crystal; system; method; remark; net spin on all the O atoms [electrons]; net spin on all the Pt atoms [electrons]; net spin on all the Sr atoms [electrons]; net spin on all the Ti atoms [electrons]
tetragonal SrTiO₃; Pt_Ti, charge state -1, total spin 1/2, approximate point group C1; DFT-HSE06; some of the distortion may be the host's own; 0.27; 0.61; -0.01; 0.13